[r2SCAN+rVV10] tetragonal BiMgCa (I4/mmm): Wulff shape elongation = 1, flatness of the equilibrium crystal habit = 1.337, percentage area of the main crystallographic form in the equilibrium habit = 33 %, mean specific surface energy of the Wulff polyhedron = 0.68 J/m^2, ΔE_f (5 nm particle) = -0.568 eV/atom, sphericity of the equilibrium crystal shape = 0.90
[r2SCAN] hexagonal AlInO3 (P63/mmc) (remark: with most of the surface rearranged): Wulff shape elongation = 1.31, flatness of the equilibrium crystal habit = 1, percentage area of the main crystallographic form in the equilibrium habit = 52 %, mean specific surface energy of the Wulff polyhedron = 1.285 J/m^2, ΔE_f (5 nm particle) = -2.434 eV/atom, sphericity of the equilibrium crystal shape = 0.92
[r2SCAN+rVV10] orthorhombic Na5RbAs2 (Immm): Wulff shape elongation = 1.05, flatness of the equilibrium crystal habit = 1.1, percentage area of the main crystallographic form in the equilibrium habit = 26 %, mean specific surface energy of the Wulff polyhedron = 0.37 J/m^2, ΔE_f (5 nm particle) = -0.388 eV/atom, sphericity of the equilibrium crystal shape = 0.94
[r2SCAN] monoclinic Zr5N2 (C2/c): Wulff shape elongation = 1.11, flatness of the equilibrium crystal habit = 1.02, percentage area of the main crystallographic form in the equilibrium habit = 25 %, mean specific surface energy of the Wulff polyhedron = 1.941 J/m^2, ΔE_f (5 nm particle) = -0.900 eV/atom, sphericity of the equilibrium crystal shape = 0.95
[r2SCAN+rVV10] hexagonal Al5Mg3Sr4 (P63/mmc): Wulff shape elongation = 1, flatness of the equilibrium crystal habit = 1.04, percentage area of the main crystallographic form in the equilibrium habit = 39 %, mean specific surface energy of the Wulff polyhedron = 0.84 J/m^2, ΔE_f (5 nm particle) = -0.053 eV/atom, sphericity of the equilibrium crystal shape = 0.97
[r2SCAN+rVV10] MgGeP2 (I-42d): Wulff shape elongation = 1, flatness of the equilibrium crystal habit = 1.04, percentage area of the main crystallographic form in the equilibrium habit = 42 %, mean specific surface energy of the Wulff polyhedron = 0.97 J/m^2, ΔE_f (5 nm particle) = -0.222 eV/atom, sphericity of the equilibrium crystal shape = 0.95
[r2SCAN] tetragonal potassium tetraperoxoniobate(V) (K3Nb(O2)4) (I-42m): Wulff shape elongation = 1, flatness of the equilibrium crystal habit = 1.15, percentage area of the main crystallographic form in the equilibrium habit = 66 %, mean specific surface energy of the Wulff polyhedron = 0.37 J/m^2, ΔE_f (5 nm particle) = -1.492 eV/atom, sphericity of the equilibrium crystal shape = 0.92
[r2SCAN+rVV10] orthorhombic Zn8La2Ca (Immm): Wulff shape elongation = 1.02, flatness of the equilibrium crystal habit = 1.047, percentage area of the main crystallographic form in the equilibrium habit = 27 %, mean specific surface energy of the Wulff polyhedron = 1.15 J/m^2, ΔE_f (5 nm particle) = -0.128 eV/atom, sphericity of the equilibrium crystal shape = 0.96
[r2SCAN+rVV10] tetragonal BiGa2As (I-42d): Wulff shape elongation = 1.04, flatness of the equilibrium crystal habit = 1, percentage area of the main crystallographic form in the equilibrium habit = 51 %, mean specific surface energy of the Wulff polyhedron = 0.66 J/m^2, ΔE_f (5 nm particle) = -0.048 eV/atom, sphericity of the equilibrium crystal shape = 0.95
[r2SCAN] monoclinic Sc6CN2 (C2/m): Wulff shape elongation = 1, flatness of the equilibrium crystal habit = 1.13, mean specific surface energy of the Wulff polyhedron = 1.31 J/m^2, ΔE_f (5 nm particle) = -0.958 eV/atom
[r2SCAN] orthorhombic Sc5Sb4Se (Immm): Wulff shape elongation = 1.01, flatness of the equilibrium crystal habit = 1.004, mean specific surface energy of the Wulff polyhedron = 0.53 J/m^2, ΔE_f (5 nm particle) = -1.139 eV/atom, sphericity of the equilibrium crystal shape = 0.81
[r2SCAN] Zr2CBi (P63/mmc): Wulff shape elongation = 1, flatness of the equilibrium crystal habit = 1.296, percentage area of the main crystallographic form in the equilibrium habit = 39 %, mean specific surface energy of the Wulff polyhedron = 1.28 J/m^2, ΔE_f (5 nm particle) = -0.570 eV/atom, sphericity of the equilibrium crystal shape = 0.95
[r2SCAN+rVV10] tetragonal Hf3Te (I-4) (remark: with most of the surface rearranged): Wulff shape elongation = 1.34, flatness of the equilibrium crystal habit = 1, percentage area of the main crystallographic form in the equilibrium habit = 66 %, mean specific surface energy of the Wulff polyhedron = 1.20 J/m^2, ΔE_f (5 nm particle) = -0.195 eV/atom, sphericity of the equilibrium crystal shape = 0.86
[r2SCAN+rVV10] monoclinic BiZr3Te (P21/m): Wulff shape elongation = 1.16, flatness of the equilibrium crystal habit = 1.27, percentage area of the main crystallographic form in the equilibrium habit = 28 %, mean specific surface energy of the Wulff polyhedron = 1.16 J/m^2, ΔE_f (5 nm particle) = -0.443 eV/atom, sphericity of the equilibrium crystal shape = 0.91
[r2SCAN] cubic uranium trialuminide (UAl3) (Pm-3m) (remark: with most of the surface rearranged): Wulff shape elongation = 1, flatness of the equilibrium crystal habit = 1, percentage area of the main crystallographic form in the equilibrium habit = 58 %, mean specific surface energy of the Wulff polyhedron = 1.442 J/m^2, ΔE_f (5 nm particle) = -0.065 eV/atom, sphericity of the equilibrium crystal shape = 0.97
[r2SCAN+D4] tetragonal Nb5S4 (I4/m): Wulff shape elongation = 1.29, flatness of the equilibrium crystal habit = 1, percentage area of the main crystallographic form in the equilibrium habit = 42 %, mean specific surface energy of the Wulff polyhedron = 1.24 J/m^2, ΔE_f (5 nm particle) = -0.877 eV/atom, sphericity of the equilibrium crystal shape = 0.92